{"formula": "reaction TiCl4* → TiCl3* + Cl* on Al-terminated γ-TiAl(110) precovered with 8.8 H per nm²", "case": "1.37 nm² cell", "xc": "rev-vdW-DF2", "Ti-Cl distance in the transition state (breaking bond) [Å]": 3.44, "magnitude of the transition state's imaginary frequency (rigid slab) [cm-1]": 59, "net Bader charge on the adsorbate in the transition state [e]": -1.87, "zero-point correction to the forward barrier [eV]": -0.02}